First-principles data

## ordered In₀.₅Ga₀.₅S₀.₂₅Te₀.₅Se₀.₂₅ (Pm, #6)
HSE06+D3(BJ) results
bulk modulus: 31 GPa